First-principles data

MnP-type NiSi [Pnma], +1% uniaxial strain along [010]
functional: PBE
longest distance from Ni to its first shell of neighbours: 2.702 Å
mean transverse strain: -0.414 %